Simulation summary

compound, case, theory, remark, result
amorphous ternary oxide containing indium and zinc in a mole ratio of 1 to 3, "Zn atom (bonded to 4 O at 1.93 to 2.05 Å), quenched, defect-free, sample ID 2", HSE06 on r2SCAN geometries, such values missed their lab check; a learned potential made the glass, C_Q(⁶⁷Zn) 18.8 MHz
amorphous In-Ga-Zn oxide (In:Ga:Zn = 1:1:2), "Zn atom (bonded to 4 O at 1.92 to 2.04 Å), defect-free, quenched sample 1", LAK on r2SCAN geometries, such values missed their lab check; a learned potential made the glass, C_Q(⁶⁷Zn) -15.6 MHz
amorphous ternary oxide containing gallium and zinc in a mole ratio of 2 to 1, "Zn atom (bonded to 3 O at 1.86 to 1.98 Å), quenched, defect-free, sample ID 1", r2SCAN with semicore states, such values missed their lab check; a learned potential made the glass, C_Q(⁶⁷Zn) 48.0 MHz
amorphous ternary oxide containing gallium and zinc in a mole ratio of 1 to 2, "Zn atom (bonded to 4 O; 3.97 Å from the defect) at interstitial H (charge -1; as H on metal; nearest metals Zn at 1.7 Å, Zn at 1.7 Å, Zn at 2.8 Å, Ga at 2.8 Å and Zn at 3.1 Å)", LAK on r2SCAN geometries, such values missed their lab check; a learned potential made the glass; usually not the lowest form at this charge, C_Q(⁶⁷Zn) -22.5 MHz
InGaZnO₄ in the amorphous state, "Zn atom (bonded to 4 O at 1.90 to 2.07 Å), quenched, defect-free, sample ID 2", HSE06 on r2SCAN geometries, such values missed their lab check; a learned potential made the glass, C_Q(⁶⁷Zn) -18.1 MHz
"amorphous multicomponent oxide with In, Ga and Zn cations in a mole ratio of 5:1:6", "Zn atom (bonded to 4 O; 3.43 Å from the defect) at interstitial H (charge -1; as a hydroxyl; nearest metals Zn at 2.3 Å, Zn at 2.3 Å, Zn at 2.5 Å, In at 2.6 Å and Ga at 2.7 Å)", HSE06 on r2SCAN geometries, "such values missed their lab check; a learned potential made the glass; it may ionize in a larger cell; metals trap two of the electrons, and in HSE06 such forms are almost never as stable as charge +1; includes a lasting rearrangement of the glass", C_Q(⁶⁷Zn) 31.5 MHz
"amorphous multicomponent oxide with In, Ga and Zn cations in a mole ratio of 1:2:1", "Zn atom (bonded to 5 O at 1.86 to 2.31 Å), quenched, defect-free, sample ID 1", DFT (r2SCAN), such values missed their lab check; a learned potential made the glass, C_Q(⁶⁷Zn) -27.2 MHz; ηQ 0.44
"amorphous multicomponent oxide with In, Ga and Zn cations in a mole ratio of 2:1:2", "Zn atom (neighbours O at 1.91, 2.04 and 2.04 Å; H at 1.71 Å; nearest metal Zn at 2.78 Å; 1.71 Å from the defect) at an O vacancy holding two H (charge +2; as one H on metal and a hydroxyl; the missing O was bonded to 1 In, 1 Ga and 2 Zn; nearest metals Zn at 1.8 Å, Zn at 2.0 Å, Ga at 2.2 Å, In at 2.9 Å and Zn at 3.3 Å)", LAK on r2SCAN geometries, such values missed their lab check; a learned potential made the glass, C_Q(⁶⁷Zn) 21.7 MHz; ηQ 0.68
"amorphous multicomponent oxide with In, Ga and Zn cations in a mole ratio of 1:1:4", "Zn atom (bonded to 4 O; 3.97 Å from the defect) at interstitial H (charge +1; as a hydroxyl; nearest metals Zn at 2.3 Å, Zn at 2.5 Å, Zn at 2.5 Å, In at 2.6 Å and Ga at 2.7 Å)", LAK on r2SCAN geometries, "such values missed their lab check; a learned potential made the glass; the sign means little, as η is near 1", C_Q(⁶⁷Zn) -14.9 MHz
amorphous In-Ga-Zn oxide (In:Ga:Zn = 3:1:2), "Zn atom (neighbours O at 1.96, 1.97 and 1.99 Å; H at 1.70 Å; nearest metal Ga at 2.98 Å; 1.7 Å from the defect) at an O vacancy holding two H (charge +2; as one H on metal and a hydroxyl; the missing O was bonded to 1 In, 1 Ga and 2 Zn; nearest metals Zn at 1.7 Å, Ga at 2.0 Å, Zn at 2.1 Å, In at 3.0 Å and Ga at 3.4 Å)", LAK on r2SCAN geometries, such values missed their lab check; a learned potential made the glass; includes a lasting rearrangement of the glass, C_Q(⁶⁷Zn) -5.4 MHz; ηQ 0.58
amorphous ternary oxide containing gallium and zinc in a mole ratio of 1 to 5, "Zn atom (bonded to 4 O; 3.51 Å from the defect) at interstitial H (charge -1; as H on metal; nearest metals Zn at 1.7 Å, Zn at 1.8 Å, Zn at 2.6 Å, Zn at 3.3 Å and Zn at 3.3 Å)", LAK on r2SCAN geometries, such values missed their lab check; a learned potential made the glass; usually not the lowest form at this charge, C_Q(⁶⁷Zn) 7.8 MHz
"amorphous multicomponent oxide with In, Ga and Zn cations in a mole ratio of 4:2:3", "Zn atom (bonded to 4 O at 1.92 to 2.05 Å), quenched, defect-free, sample ID 4", DFT (r2SCAN), such values missed their lab check; a learned potential made the glass, C_Q(⁶⁷Zn) 25.5 MHz; ηQ 0.65